Calculated properties

## the gas-phase reaction Ti(CH2tBu)(NMe2)3 → Ti(NMe2)3 + CH2tBu
PBE0-D3(BJ) results
length of the Ti-C bond to the dissociating ligand before dissociation: 2.123 angstrom
total Wiberg-Mayer bond index to the leaving ligand: 0.76
relaxed force constant of the cleaved bond, before cleavage: 162 N/m
Q_Bader(L), L = leaving ligand, reactant geometry: -0.54 e
electronic dissociation energy with fragments kept at their geometries in the reactant: 318 kJ mol⁻¹

## the gas-phase reaction Ti(OMe)4(CO) → Ti(OMe)4 + CO
PBE0-D3(BJ) results
remark: a ligand is only loosely held
length of the Ti-C bond to the dissociating ligand before dissociation: 3.525 angstrom
total Wiberg-Mayer bond index to the leaving ligand: 0.02
Q_Bader(L), L = leaving ligand, reactant geometry: 0.00 e
electronic dissociation energy with fragments kept at their geometries in the reactant: 12 kJ mol⁻¹